Formula; Space group; Theory; Result
SrBiVO5; P-1; r2SCAN shifted to the HSE06 gap; "refractive index at 589 nm (at 27° from a) 2.07; refractive index at 589 nm (at 33° from c) 2.10; refractive index at 589 nm (at 36° from b) 2.15"
K2NiPd2O6; C2/m; r2SCAN+U shifted to the HSE06 gap; "refractive index at 589 nm (perpendicular to the ab plane) 2.17; refractive index at 589 nm (at 3° from a) 2.61; refractive index at 589 nm (at 3° from b) 2.62"
Na2PuGeS4; P2/m; r2SCAN shifted to the HSE06 gap; "refractive index at 589 nm (perpendicular to the bc plane) 2.43; refractive index at 589 nm (along c) 2.61; refractive index at 589 nm (along b) 2.71"
Tl3DySc2S6; C2/m; r2SCAN shifted to the HSE06 gap; "refractive index at 589 nm (along a) 2.89; refractive index at 589 nm (along b) 2.89; refractive index at 589 nm (perpendicular to the ab plane) 3.04"